First-principles data

Task: estimate the ωB97M-V//ωB97X-D3(BJ) result for the gas-phase silylation MoO2(acac)2 + SiH2Cl2 → MoO2(SiHCl2)(acac) + Hacac (Hacac: acetylacetone (enol), acac: acetylacetonate) (remark: not checked against measurements; a species has a lower, rearranged form).
Answer: ΔH_rxn at 298 K 82.9 kJ/mol, reaction Gibbs free energy (T = 100 °C, p = 1 bar) 72.0 kJ/mol, reaction Gibbs free energy (T = 200 °C, p = 1 bar) 69.4 kJ/mol, reaction Gibbs free energy (T = 300 °C, p = 1 bar) 66.9 kJ/mol and reaction Gibbs free energy (T = 400 °C, p = 1 bar) 64.5 kJ/mol

Q: What does HISS give for interstitial O in amorphous InGaZnO4 of low density (5.53 g/cm³) (at a site where it rests at charge 0 as a peroxide ion, with O bonded to Ga at 1.87 Å, Zn at 1.95 Å, and O bonded to Zn at 1.96 Å, Zn at 2.19 Å) (remark: a learned potential made the glass; not checked against measurements, and a related check on crystals missed; a single hole may be bound too weakly; one site in one model)?
A: The Ec − ε(−1/−2) is 2.14 eV and the ε(−1/−2) − Ev is 1.42 eV.

Q: What does HISS give for a platinum dopant on an aluminum site in wurtzite AlN (μ_tot(q = -1) = 2 μB, μ_tot(q = -2) = 1 μB) (remark: such values missed their lab check)?
A: The Eem^vert (e⁻ capture, initial q = -1) is 1.69 eV, the vertical defect-to-conduction-band transition energy, initial charge -2 is 3.35 eV, the vertical emission energy for recombination of a valence band hole with the defect in charge state -2 is 3.27 eV and the vertical photoionisation energy for hole release from charge state -1 is 4.93 eV.

Q: What does PBEsol on HSE06 geometries give for the complex formed by an aluminum dopant on a tin site and an antimony dopant on a tin site in rutile SnO₂ (charge +1, spin 1/2, about C1 symmetry, nucleus: Sn with 6 O at 2.03 to 2.22 Å, 2.22 Å from the atom with the most spin, the lower in isotropic coupling's size of 2 such)?
A: The atomic spin population (Voronoi partitioning) is -0.005 electrons.